Computed values

| formula | symmetry | case | measured | theory | remark | electron affinity [eV] |
|---|---|---|---|---|---|---|
| ordered Mg0.5Zn0.5O(110) surface | P4/mmm, #123 | slab thickness = 12.6 Å | - | PBEsol | - | 2.93 |
| zinc blende CdO(110) surface | - | slab thickness = 5.4 Å | - | PBE+SOC | - | 4.39 |
| AlSb(110) surface | - | slab thickness = 8.7 Å | electron affinity 3.6 eV (single crystal, (110) face, 300 K) | LDA | - | 4.39 |
| GeBi2Te4 | R3m, #160 | free-standing 2D crystal, 1 monolayer | - | r2SCAN+rVV10 | doubtful | 4.80 |
| antifluorite Li2Se(111) surface | - | slab thickness = 6.9 Å | - | HSE06 | - | 1.27 |
| BiSbTe3 | P21/m, #11 | free-standing 2D crystal, number of layers: 2 | - | HSE06@PBE | - | 4.16 |
| zinc blende AlN(110) surface | - | slab thickness = 14.0 Å | AlN (P63mc): electron affinity 1.9 eV | r2SCAN+D3(BJ) | - | 2.66 |
| Al2PAs | R3m | (11-20) surface, 4.0 Å film | - | PBE+D3 | - | 3.53 |
| LaCu2InO4(010) surface | C2/m, #12 | slab thickness = 3.6 Å | - | LDA | - | 3.83 |
| BiSbSeTe2 | - | neutral tellurium vacancy defect (Vac_Te) (next to 3 Sb) in a sheet, 35-atom host supercell | - | PBE+D3(BJ) | - | 4.26 |
| SnPtS2Se2 | P2/m, #10 | free-standing 2D crystal, number of layers: 2 | - | LDA | - | 5.04 |
| ordered Sn0.5Ge0.5Se0.5Te0.5(11-20) surface | R3m, #160 | slab thickness = 8.3 Å | - | r2SCAN+rVV10 | - | 4.05 |